Task: estimate the r2SCAN result for CoGaRh6 (C2/m).
Answer: volume 13.5 Å^3/atom

Q: What does r2SCAN+rVV10 give for CdSb2 (I4_122)?
A: The volume is 31.4 Å^3/atom.

Task: estimate the r2SCAN+U result for Mn3O14Sb3Y2 (C2/m).
Answer: volume 12.0 Å^3/atom

Task: estimate the r2SCAN+rVV10 result for BaLa3Se4 (Cmmm).
Answer: volume 29.7 Å^3/atom

Q: What does r2SCAN give for AcBiPa2O8 (Pmmm)?
A: The volume is 14.2 Å^3/atom.

Task: estimate the r2SCAN+rVV10 result for K6Po2Se (Immm).
Answer: volume 43.8 Å^3/atom

Q: What does r2SCAN give for CHf2InTi (P4/mmm)?
A: The volume is 17.3 Å^3/atom.

Task: estimate the r2SCAN result for AgGaZn6 (Amm2).
Answer: volume 15.0 Å^3/atom

Q: What does r2SCAN+rVV10 give for Rb2PdS2 (Immm)?
A: The volume is 25.9 Å^3/atom.

Q: What does r2SCAN give for AgSc3Zn2 (P4/mmm)?
A: The volume is 18.9 Å^3/atom.

Task: estimate the r2SCAN result for BaMg5Pd2 (Immm).
Answer: volume 23.9 Å^3/atom

Q: What does r2SCAN give for HfNi2Ti (P2_1/m)?
A: The volume is 14.8 Å^3/atom.